First-principles data

| crystal | symmetry | theory | remark | formation enthalpy [eV per atom] |
|---|---|---|---|---|
| NbPtSi2 | P4/mmm | LDA | - | -0.5 |
| InAl2NSb2 | I-4m2 | PET-OMat-S (machine-learned potential) | - | 0.0 |
| LiHgB2C2 | P-3m1 | rVV10 | - | 0.0 |
| ZrWCu6 | Pmm2 | PBE | - | 0.1 |
| AlB7P8 | P-6m2 | LDA | doubtful: it includes the strain energy of another functional's geometry | 0.2 |
| Mn2Fe3PtNi4 | P4mm | PBE | - | -0.1 |
| In2AlSb3 | P-3m1 | PET-OMat-S (machine-learned potential) | - | 0.0 |
| Hf2ZrCN2 | P3m1 | PET-OMAD-S (machine-learned potential) | - | -1.7 |
| PtCoNi6 | P4/mmm | SevenNet-l3i5 (machine-learned potential) | - | 0.0 |
| CaYAl8 | Cmmm | PBE | - | -0.2 |
| YNbSe4 | P-6m2 | PET-MAD-S 1.6 (machine-learned potential) | doubtful: it includes the strain energy of another functional's geometry | -1.1 |
| Ba3TiO5 | I4/mcm | PBEsol | doubtful: it includes the strain energy of another functional's geometry | -3.0 |
| KLaRu2Se6 | P4/mmm | SevenNet-l3i5 (machine-learned potential) | - | -0.7 |
| Co2Cd2N | Cmmm | PET-OMat-S (machine-learned potential) | not the ground state | 0.3 |
| Ca2ZrSnO6 | Fm-3m | PBEsol | - | -2.7 |
| LuGa2AlO6 | Cm | PBEsol | - | -2.7 |